First-principles data

[SCAN+rVV10] C11b Cr2Al (I4/mmm), Ta atom occupying a Cr lattice site, substitution level 1/18: DOS within ~0.4 eV of EF = 0.710 states/eV per atom
[HSE] Sr5Ca2 (C2/m), neutral vacant Ca site, supercell of 28 atoms: DOS within ~0.4 eV of EF = 1.028 states/eV per atom
[HSE12] TiNbZnSn (Pmmm), Sb atom occupying a Sn lattice site, substitution level 1/8: DOS within ~0.4 eV of EF = 0.323 states/eV per atom
[LDA] FeCo2 (R3m): DOS within ~0.4 eV of EF = 1.232 states/eV per atom, DOS spin polarization near EF = -39.95 %, largest local spin magnetic moment μ_spin = 2.600 Bohr magnetons
[r²SCAN] Mg2RhIn3 (Pmma), neutral N interstitial, supercell of 24 atoms: DOS within ~0.4 eV of EF = 0.303 states/eV per atom
[HSE12s] LaZnSi (P6_3/mmc), In atom occupying a Si lattice site, substitution level 1/12: DOS within ~0.4 eV of EF = 0.530 states/eV per atom
[vdW-DF-cx] Cu4O3 (I41/amd), Ge substituting for O (site 2 of 2), 16.7% Ge: DOS within ~0.4 eV of EF = 0.382 states/eV per atom, total magnetic moment per cell = 0.002 Bohr magnetons, largest local spin magnetic moment μ_spin = 0.005 Bohr magnetons
[r²SCAN+SOC] Nb4ZnC2P (P-6m2): DOS within ~0.4 eV of EF = 0.316 states/eV per atom
[HSE03] Mg3Pd (P6_3cm), neutral antisite Pd on the Mg sublattice (site 4 of 4), supercell of 24 atoms: DOS within ~0.4 eV of EF = 0.378 states/eV per atom
[r²SCAN+SOC] Ca3W2N6 (I4/mmm): DOS within ~0.4 eV of EF = 0.079 states/eV per atom
[r²SCAN+rVV10] Zr2Ni2Sn (P42/mnm): DOS within ~0.4 eV of EF = 0.517 states/eV per atom
[OFR2] MgAuIn (P-62m), neutral H interstitial, 27-atom cell: DOS within ~0.4 eV of EF = 0.312 states/eV per atom
[TM] SrRhCoO6 (P312), neutral Sr interstitial, 27-atom cell (remark: doubtful: the average over energy may be far from the value at the Fermi level itself, and can even change the other way): DOS within ~0.4 eV of EF = 0.605 states/eV per atom, DOS spin polarization near EF = -23.20 %
[BEEF-vdW] La2Sc2Ge2C (I4/mmm) (remark: doubtful: the average over energy may be far from the value at the Fermi level itself, and can even change the other way): DOS within ~0.4 eV of EF = 0.340 states/eV per atom
[GGA-PBEsol] RuCo5Cu2 (P-6m2): DOS within ~0.4 eV of EF = 1.013 states/eV per atom, DOS spin polarization near EF = -34.29 %, VRH shear modulus G = 85.73 GPa, VRH-averaged elastic modulus E = 228.5 GPa, elastic modulus C11 = 361.9 GPa, elastic modulus C12 = 212.2 GPa
[HSE] CuCoGaO4 (Imma), Pb atom occupying a Co lattice site, substitution level 1/4 (remark: not the ground state): DOS within ~0.4 eV of EF = 0.085 states/eV per atom, DOS spin polarization near EF = -81.18 %, total magnetic moment per cell = 15.02 Bohr magnetons, largest local spin magnetic moment μ_spin = 2.708 Bohr magnetons
[HSE] Y3InN2 (P6_3/mmc), Bi atom occupying an Y lattice site (3-fold site), substitution level 1/18: DOS within ~0.4 eV of EF = 0.245 states/eV per atom
[r²SCAN] CoCu4Al2 (R-3m), Fe atom occupying a Cu lattice site (next to 12 Cu), Fe doping level: 25%: DOS within ~0.4 eV of EF = 0.509 states/eV per atom, DOS spin polarization near EF = -43.57 %, total magnetic moment per cell = 4.275 Bohr magnetons, largest local spin magnetic moment μ_spin = 3.040 Bohr magnetons
[r²SCAN+SOC] Lu5Rh3 (P63/mcm), neutral Lu vacancy (8-fold site), 32-atom cell: DOS within ~0.4 eV of EF = 0.585 states/eV per atom
[r²SCAN] Sc3Ga (Pm-3m), neutral vacant Ga site, supercell of 32 atoms: DOS within ~0.4 eV of EF = 1.445 states/eV per atom
[HSE] Y10In3Te3 (P-62m), neutral vacant In site, supercell of 32 atoms: DOS within ~0.4 eV of EF = 0.661 states/eV per atom
[HSE] TiRh5As (P4/mmm): DOS within ~0.4 eV of EF = 0.502 states/eV per atom
[r²SCAN] ZrTi4N2 (R-3m): DOS within ~0.4 eV of EF = 0.873 states/eV per atom
[LDA] Cu5Al4 (I4/mmm): DOS within ~0.4 eV of EF = 0.318 states/eV per atom